Simulation summary

formula	space group	system	method	remark	surface energy σ [J m⁻²]
TaZr2Ge2(100) slab	P4/mbm, tetragonal	6.9 Å thin film	r2SCAN+SOC	-	2.46
TeO2(010) slab	Fdd2, orthorhombic	10.6 Å thin film	r2SCAN+D4	-	0.60
Rh5Cr(10-10) slab	P-62m, hexagonal	4.0 Å thin film	GGA-PBEsol	-	3.00
CdSb2(0001) slab	P-3m1, trigonal	5.5 Å thin film	PET-MAD-S 1.6 (machine-learned potential)	-	0.94
Ga3PtSr(100) slab	Cmcm, orthorhombic	12.6 Å thin film	rev-vdW-DF2	doubtful: it includes the strain energy of another functional's geometry	1.25
Bi4SnSc5(110) slab	I4/m, tetragonal	13.2 Å thin film	BEEF-vdW	doubtful: it includes the strain energy of another functional's geometry	0.74
RbCl2F(010) slab	Cm, monoclinic	6.9 Å thin film	HISS	doubtful: it includes the strain energy of another functional's geometry	0.12
SnSi3C	R3m	(11-20) surface, 5.5 Å film	r2SCAN+SOC	doubtful: it includes the strain energy of another functional's geometry	0.91
C14 V2Ta(10-10) slab	-	4.4 Å thin film	GGA-PBEsol	-	3.08
Al3Ga2Zn2(100) slab	C2/m, monoclinic	22.8 Å thin film	HSE03	doubtful: it includes the strain energy of another functional's geometry	0.77
MoWNb(100) slab	C2/m, monoclinic	7.8 Å thin film	PET-MAD-S 1.6 (machine-learned potential)	-	3.21
Ga3InPSb3(010) slab	P1, triclinic	10.7 Å thin film	SCAN+rVV10	doubtful: it includes the strain energy of another functional's geometry	0.58
NbZrCAs(11-20) slab	P-3m1, trigonal	5.0 Å thin film	PET-OMat-S (machine-learned potential)	-	2.00
LaPtGa2Al	Imm2	(100) surface, 8.5 Å film	r²SCAN	-	1.30
Zr4HfCN4(010) slab	Imm2, orthorhombic	9.1 Å thin film	r2SCAN+SOC	doubtful: it includes the strain energy of another functional's geometry	1.59
CV2	Pbcn	(001) surface, 10.0 Å film	SevenNet-l3i5 (machine-learned potential)	-	3.64
BiSc2SbO8(010) slab	Cmmm, orthorhombic	3.5 Å thin film	HSE	-	0.96
FeNb2(100) slab	I4/mmm, tetragonal	4.7 Å thin film	PET-OMat-S (machine-learned potential)	-	2.45
Ca6PdBi2	P-62m	(10-10) surface, 14.5 Å film	GGA-PBEsol	-	0.57
NiFe2Mn(11-20) slab	R-3m, rhombohedral	4.9 Å thin film	PET-OMat-S (machine-learned potential)	-	2.53
Pd2PtTe3Se3(11-20) slab	P3m1, trigonal	5.9 Å thin film	PET-OMat-S (machine-learned potential)	-	0.55
Rh4MoZr5(110) slab	P4/mmm, tetragonal	9.3 Å thin film	r2SCAN+SOC	-	1.74
CuNiLaCa(010) slab	Amm2, orthorhombic	3.9 Å thin film	MS0	doubtful: it includes the strain energy of another functional's geometry	0.85
LiVSe2	R3m	(11-20) surface, 10.1 Å film	LDA	doubtful: it includes the strain energy of another functional's geometry	1.05
TlSmSe2(11-20) slab	R-3m, rhombohedral	4.2 Å thin film	GGA-PBEsol	-	0.50
V3Mn2Al2	R-3m	(10-11) surface, 3.5 Å film	r²SCAN	doubtful	2.20
GaZnPdRh(110) slab	P4mm, tetragonal	10.7 Å thin film	HSE12	doubtful: it includes the strain energy of another functional's geometry	1.43
Rh3V(0001) slab	P6_3/mmc, hexagonal	6.4 Å thin film	GGA-PBEsol	-	2.67
Hg2SeTe	Pmn21	(100) surface, 13.4 Å film	LAK	doubtful: it includes the strain energy of another functional's geometry	0.15
WZr2Ge2(100) slab	P4/mbm, tetragonal	6.8 Å thin film	GGA-PBEsol	-	2.46
GeSi6C(11-20) slab	R3m, rhombohedral	9.2 Å thin film	BLYP	doubtful: it includes the strain energy of another functional's geometry	1.04
InHf4C2Sb(11-20) slab	P-6m2, hexagonal	8.3 Å thin film	GGA-PBEsol	-	2.16